Compound & Space group & Case & Theory & Remark & Result \\
\hline
NbWS4 & Pm & - & r2SCAN+rVV10 & - & volume 18.7 Å³ per atom \\
Ag2CdS3SeSi & #8 & - & hybrid DFT (HSE06) & - & calculated least direct gap 1.99 eV; calculated band gap with spin-orbit coupling 1.84 eV; density 4.74 g/cm³; energy above competing phases 28 meV/atom \\
AlZn3Zr2(1 1 1) slab & #25 & - & DFT (r2SCAN) & on the ZnAl side of (111), next to Zn and Zr & energy of NH3's fragments side by side in r2SCAN -1.95 eV \\
Co2Er2Sn & #65 & - & DFT (r2SCAN) & - & density 9.42 g/cm³; energy above competing phases 44 meV/atom; states at Fermi level 0.31 per eV per atom \\
CGa3N3Si & #156 & - & r2SCAN+rVV10 & - & formation energy -0.62 eV per atom \\
ErRbSe3Zn & #63 & - & GW (G0W0 from r2SCAN) & 4f levels left out & calculated band gap 3.82 eV \\
AuBe2Ti2 & #127 & - & DFT (PBEsol) & - & volume 12.9 Å³ per atom \\
Hg2MgS3 & #44 & Na-on-Hg substitution & r2SCAN+rVV10, against HSE06's band edges & - & defect's deepest level, from the nearer band edge 0.18 eV; defect's donor level, below the conduction-band bottom 1.35 eV; dopant acceptor level above the valence-band top 0.18 eV \\
Ta2Nb3Mo2 & R-3m & - & DFT (r2SCAN) & - & density 11.47 g/cm³; energy above competing phases 11 meV/atom; cohesive energy 6.71 eV/atom; states at Fermi level 0.94 per eV per atom \\
BaCuLaS3 & #62 & - & r2SCAN+rVV10 & - & shear modulus 37 GPa; Young's modulus 94 GPa \\
Cu16Fe8RhSe32Si7 & #5 & - & DFT (r2SCAN) & - & volume 21.0 Å³ per atom \\
Ca3Ga2P4 & C2/c & - & r2SCAN+rVV10 & - & elongation of the equilibrium shape 1.05; flatness of the equilibrium shape 1.11; share of the equilibrium shape on its main form of face 22 %; mean surface energy of the equilibrium shape 0.838 J/m²; formation energy of a 5 nm particle -0.902 eV per atom; sphericity of the equilibrium shape 0.92 \\
In2Pd & #225 & - & r2SCAN+rVV10 & - & density 8.67 g/cm³; cohesive energy 3.72 eV/atom; states at Fermi level 0.361 per eV per atom \\
Pd2Se3 & #59 & - & vdW-DF3-opt2 & - & formation energy -0.25 eV per atom \\
CSb31Si16Zn16(2 0 1) slab & #5 & - & DFT (r2SCAN) & - & surface energy 0.65 J/m² \\
Ta2Ni5 & Ibam & (110) surface, no spin & DFT (r2SCAN) & - & surface energy 2.35 J/m² \\
Sc6SbSe5 & C2/m & - & DFT (r2SCAN) & - & calculated band gap 0.00 eV \\
Mn3Ni & P63/mmc & - & DFT (r2SCAN) & - & density 7.16 g/cm³; energy above competing phases 22 meV/atom; cohesive energy 3.71 eV/atom; states at Fermi level 0.43 per eV per atom \\
Mg3SeTe2 & #9 & - & r2SCAN+rVV10 & - & formation energy -1.16 eV per atom \\
Sc4Hf3O12 & P-1 & Co on Sc's site & r2SCAN, against HSE06's band edges & - & defect's donor level, below the conduction-band bottom 4.65 eV; defect's acceptor level, above the valence-band top 2.12 eV; defect's deepest level, from the nearer band edge 2.12 eV \\
B2Co9Ge4 & #121 & interstitial O & DFT (r2SCAN) & - & binding energy of one added O atom 0.25 eV; volume that one added O atom takes up 12.7 Å³; change of the cell's net moment with one O atom added 3.76 μB \\
C5MoTi4 & #166 & - & DFT (r2SCAN) & - & surface energy of the lowest termination of the easiest face at the C-rich limit 1.59 J/m²; work function of the lowest termination of the easiest face at the C-rich limit 4.10 eV \\
Mg8Tl & C2/m & - & DFT (r2SCAN) & - & density 3.27 g/cm³; energy above competing phases 8 meV/atom; cohesive energy 1.77 eV/atom; states at Fermi level 0.38 per eV per atom \\
Ca2Fe7O11 & #12 & - & DFT (r2SCAN) & - & bulk modulus 179 GPa \\
Bi24RuSe24Te23 & #8 & - & r2SCAN+rVV10 & - & formation energy -0.24 eV per atom \\
Y2SiTe & R-3m & (10-14) surface & DFT (r2SCAN) & - & work function 3.94 eV \\
CuIn3Sb2Te2 & P-4m2 & - & hybrid DFT (HSE06) & - & calculated least direct gap 0.49 eV; calculated band gap with spin-orbit coupling 0.25 eV \\
CdO4Sr3(2 0 1) slab & #65 & - & r2SCAN+rVV10 & - & semilocal electron affinity 1.48 eV; semilocal ionisation energy 4.20 eV \\
GeSi3Ti4 & #11 & - & DFT (r2SCAN) & - & shear modulus 99 GPa; Young's modulus 243 GPa \\
HfTi12Sn3O32 & C2 & - & r2SCANh & - & net magnetic moment 0.00 μB per atom \\
BaMg2O3 & Cmc21 & - & hybrid DFT (HSE06) & - & calculated band gap 5.09 eV \\
Nb2PdTe6 & C2/m & - & vdW-DF3-opt2 & - & net magnetic moment 0.00 μB per atom \\